Simulation summary

cobalt tungsten silicide (Co₂WSi₃) [P4̄m2, no. 115] by DFT-r2SCAN -> bulk modulus 217 GPa
Hg₃Cd₃Se₅Te [C2/m, no. 12] by MACE-MPA-0 (machine-learned potential) -> bulk modulus 41 GPa